Computed values

Formula  Symmetry  System  Functional  Valence band maximum below the vacuum level [eV]
Ag3CuO2  R-3m  (10-11) slab, terminated by a half-occupied layer of Ag over O, from the bulk band edges  HSE06  6.22
CoNbO6Sr2  Fm-3m  (111) slab, terminated by a half-occupied layer of Co over SrO3, from the bulk band edges  r2SCAN+U  5.18
CaO6SrTi2  Pmc21  (100) slab, terminated by CaO over O, from the bulk band edges  r2SCAN  4.43
In2Se4Sr  Fddd  (010) slab, terminated by a half-occupied layer of Sr over Se, from the bulk band edges  r2SCAN+rVV10  4.72